First-principles data

According to B2GP-PLYP-D3(BJ)//ωB97X-D3(BJ), the gas-phase dissociative electron attachment e⁻ + Hacac → CH3C(CH)OH + CH3CO⁻ (parent molecule: acetylacetone (enol)) (remark: not checked against measurements) has an Eth (thermochemical, 0 K) of 4.39 eV.
At the r2SCAN-D4//ωB97X-D3(BJ) level, the gas-phase dissociative ionization e⁻ + ZnMeBr → ZnBr⁺ + CH3 + 2 e⁻ (remark: not checked against measurements) shows an Eth (thermochemical, 0 K) of 11.83 eV.
According to r2SCAN-D4//ωB97X-D3(BJ), the gas-phase dissociative electron attachment e⁻ + Te(tBu) → Te + tBu⁻ (remark: not checked against measurements) has an Eth (thermochemical, 0 K) of 2.04 eV.
According to r2SCAN-D4//ωB97X-D3(BJ), the gas-phase dissociative electron attachment e⁻ + N2F2 → NF⁻ + NF (parent molecule: difluorodiazene) (remark: not checked against measurements) has an Eth (thermochemical, 0 K) of 3.58 eV.
According to r2SCAN-D4//ωB97X-D3(BJ), the gas-phase ion-pair formation e⁻ + Mo(cod)(CO)3 → Mo(cod)(CO)2⁻ + CO⁺ + e⁻ (cod: 1,5-cyclooctadiene) (remark: not checked against measurements) has an Eth (thermochemical, 0 K) of 14.86 eV.
According to ωB97M-V//ωB97X-D3(BJ), the gas-phase dissociative ionization e⁻ + GeEtCl → GeEt + Cl⁺ + 2 e⁻ (remark: not checked against measurements) has an Eth (thermochemical, 0 K) of 17.16 eV.
At the PBE0-D3(BJ)//ωB97X-D3(BJ) level, the gas-phase dissociative electron attachment e⁻ + SiMe(NH2) → SiMe⁻ + NH2 (remark: not checked against measurements) shows an Eth (thermochemical, 0 K) of 3.49 eV.
At the B2GP-PLYP-D3(BJ)//ωB97X-D3(BJ) level, the gas-phase dissociative ionization e⁻ + MoCl3(PMe3) → MoCl2(PMe3) + Cl⁺ + 2 e⁻ (remark: not checked against measurements; a ground state's spin is unsure) shows an Eth (thermochemical, 0 K) of 16.57 eV.
At the CCSD(T)//ωB97X-D3(BJ) level, the gas-phase dissociative electron attachment e⁻ + C6H6 → Ph⁻ + H (parent molecule: benzene) (remark: not checked against measurements) shows an Eth (thermochemical, 0 K) of 3.68 eV.
According to PBE0-D3(BJ)//ωB97X-D3(BJ), the gas-phase dissociative electron attachment e⁻ + WO2F2 → WO2F⁻ + F (remark: not checked against measurements) has an Eth (thermochemical, 0 K) of 3.55 eV.
According to r2SCAN-D4//ωB97X-D3(BJ), the gas-phase dissociative electron attachment e⁻ + Ru(dmpd)2 → Ru(dmpd)⁻ + dmpd (dmpd: 2,4-dimethylpentadienyl) (remark: not checked against measurements) has an Eth (thermochemical, 0 K) of 3.86 eV.
According to CCSD(T)//ωB97X-D3(BJ), the gas-phase reaction e + MoOF → MoO + F⁺ + 2e (remark: not checked against measurements; some of this molecule's thresholds have a large triples correction) has an Eth (thermochemical, 0 K) of 23.38 eV.